Simulation summary

* amorphous InGaZnO4 of low density (4.75 g/cm³), O atom (bonded to 3 In; 3.40 Å from the defect) at interstitial H (charge -1; as a hydroxyl; nearest metals In at 2.5 Å, Zn at 2.5 Å, In at 2.8 Å, Ga at 2.9 Å and In at 3.0 Å): LAK on r2SCAN geometries (remark: such values missed their lab check; a learned potential made the glass; metals trap two of the electrons, and in HSE06 such forms are almost never as stable as charge +1) C_Q(¹⁷O) 4.94 MHz